Calculated properties

- As₅Ga₂In₅P₂ [Cm], lead substituting for indium (PbIn) (site 1 of 5), substitution level 1/20: hybrid DFT (HSE06) (remark: doubtful) total spin moment per cell 0.000 Bohr magnetons, max. atomic spin moment ms 0.000 Bohr magnetons
- BMgO₃Rb [P2₁3], neutral lithium at an interstitial site (Liᵢ), 24-atom host supercell: LAK total spin moment per cell 1 Bohr magnetons, max. atomic spin moment ms 0.100 Bohr magnetons
- Ba4TaRu3O12 [R-3m], neutral O vacancy (next to 2 Ru), 40-atom cell: HSEsol total spin moment per cell 6 Bohr magnetons, max. atomic spin moment ms 1.381 Bohr magnetons
- epsilon-CoSi, silver substituting for silicon (AgSi), Ag doping level: 6.25%: PBEsol+SOC (remark: doubtful: the moment doesn't fit the electron count, so bands are partly filled on this k-mesh) total spin moment per cell 1.697 Bohr magnetons, max. atomic spin moment ms 0.188 Bohr magnetons, maximum absolute m_orb over all atomic sites 0.009 Bohr magnetons
- titanite-type CaGe₂O₅ [C2/c], magnesium substituting for germanium (MgGe) (4-fold site), Mg doping level: 25%: AK13 total spin moment per cell 2 Bohr magnetons, max. atomic spin moment ms 0.537 Bohr magnetons
- SrTiF5 [C2/c], Pb substituting for Ti, 1 in 4: DFT (r2SCAN) total spin moment per cell 2 Bohr magnetons, max. atomic spin moment ms 0.740 Bohr magnetons
- MgGaAlO4 [Cm], Pb substituting for Al (6-fold site), 1 in 8: WC total spin moment per cell 0.926 Bohr magnetons, max. atomic spin moment ms 0.226 Bohr magnetons
- Co3Al3Si [R-3m], As substituting for Si, 1 in 4: HSEsol (remark: doubtful) total spin moment per cell 7.113 Bohr magnetons
- AsIn₂Sb [P1], neutral arsenic monovacancy (VAs) (site 2 of 2), 32-atom host supercell: r2SCAN+D3(BJ) (remark: doubtful) total spin moment per cell 0.332 Bohr magnetons, max. atomic spin moment ms 0.031 Bohr magnetons
- InS₆Sc₃ [R3], antimony substituting for sulfur (SbS) (site 2 of 2), substitution level 1/24: DFT-PBEsol total spin moment per cell 1 Bohr magnetons, max. atomic spin moment ms 0.304 Bohr magnetons
- Ba₂LaO₆Ru [P-1], selenium substituting for oxygen (SeO) (site 3 of 3), substitution level 1/24: TASK (remark: not the ground state) total spin moment per cell 11.97 Bohr magnetons, max. atomic spin moment ms 2.185 Bohr magnetons
- Ba3FeO4 [R-3c], Ga substituting for Fe, 1 in 4: mTASK (remark: doubtful) total spin moment per cell 13 Bohr magnetons
- BaHSb [P1], germanium substituting for antimony (GeSb) (7-fold site), substitution level 1/12: DFT-PBEsol (remark: doubtful) total spin moment per cell 0.477 Bohr magnetons, max. atomic spin moment ms 0.129 Bohr magnetons
- GeO₄V [I-4], neutral native vanadium interstitial, 30-atom host supercell: HLE16 total spin moment per cell 9.999 Bohr magnetons, max. atomic spin moment ms 2.844 Bohr magnetons
- MnO₄Ti [P2₁/c], nitrogen substituting for oxygen (NO) (next to 1 Mn and 2 Ti), substitution level 1/24: r2SCAN+rVV10 total spin moment per cell 1 Bohr magnetons, max. atomic spin moment ms 2.558 Bohr magnetons
- Ca₂MnN₄W [Pmn2₁], neutral antisite calcium on the manganese sublattice (CaMn), 32-atom host supercell: r2SCAN+rVV10 total spin moment per cell 5 Bohr magnetons, max. atomic spin moment ms 4.054 Bohr magnetons
- As5Te7I [P1], neutral I-on-Te antisite (site 3 of 7), 26-atom cell: TASK (remark: doubtful) total spin moment per cell 1.014 Bohr magnetons, max. atomic spin moment ms 0.223 Bohr magnetons
- MgSSe₅Zn₅ [Pm], phosphorus substituting for selenium (PSe) (site 5 of 5), substitution level 1/10: DFT (r2SCAN) (remark: doubtful: the moment doesn't fit the electron count, so bands are partly filled on this k-mesh) total spin moment per cell 0.554 Bohr magnetons, max. atomic spin moment ms 0.140 Bohr magnetons
- F₆KMnRb [F-43m], neutral potassium monovacancy (VK), 36-atom host supercell: r2SCAN+rVV10 total spin moment per cell 11 Bohr magnetons, max. atomic spin moment ms 2.392 Bohr magnetons
- Ba₃O₉SnTi₂ [Cmm2], neutral oxygen monovacancy (VO) (next to 2 Ti), 30-atom host supercell: DFT-PBEsol total spin moment per cell 1.919 Bohr magnetons, max. atomic spin moment ms 0.224 Bohr magnetons
- Si₁₁Sn [P31m], neutral silicon monovacancy (VSi) (site 5 of 5), 36-atom host supercell: DFT-PBEsol (remark: doubtful) total spin moment per cell 0.250 Bohr magnetons, max. atomic spin moment ms 0.051 Bohr magnetons
- Lu2MnSe4 [Fd-3m], S substituting for Se, 12.5% S: DFT-PBEsol total spin moment per cell 10 Bohr magnetons, max. atomic spin moment ms 4.226 Bohr magnetons
- N₂TiZn [I-42d], carbon substituting for nitrogen (CN), substitution level 1/16: r2SCAN+D3(BJ)-ATM total spin moment per cell 1 Bohr magnetons, max. atomic spin moment ms 0.386 Bohr magnetons
- LaNO₂Ti [P1], arsenic substituting for oxygen (AsO) (site 6 of 8), As doping level: 12.5%: DFT-PBEsol (remark: doubtful) total spin moment per cell 0.117 Bohr magnetons, max. atomic spin moment ms 0.042 Bohr magnetons